Compound	Case	Theory	Remark	Transition-state energy relative to that on the clean surface, both referenced to the gas phase [eV]
step HCOOH* → CHOH* + O* on DMPD-precovered Ru(0001) (1.3 DMPD/nm²)	1.59 nm² cell, dmpd: 2,4-dimethylpentadienyl	optB88-vdW//rev-vdW-DF2	the same calculation in rev-vdW-DF2 missed its lab check on clean surfaces' barriers; the clean surface's cell may differ in width	0.01
reaction Ir(MeCp)(cod)* → Ir(cyclo[C(CH2)CHCHCHCH])(cod)* + H* on Ir(111) precovered with 7.4 O per nm²	1.61 nm² cell, cod: 1,5-cyclooctadiene	r2SCAN+rVV10//rev-vdW-DF2	the same calculation in rev-vdW-DF2 missed its lab check on clean surfaces' barriers; it binds differently on the clean surface	0.43